{"formula": "Zr at the coincidence interface of Ru(0001) with Si-terminated 3C-SiC(111)", "case": "one solute atom per 0.76 nm², matched at 4:3 surface cells, rotated by 30°, SiC strained by 1.4% and 1.4%", "xc": "r²SCAN", "remark": "not checked against measurements; an idealized interface, with no sites tried inside the SiC; a lower, rearranged form on a fracture surface isn't counted; includes a transfer of charge that parted faces wouldn't have", "E_seg,FS (solute, bulk Ru substitutional site to SiC fracture surface, negative if bound) [eV]": 0.13}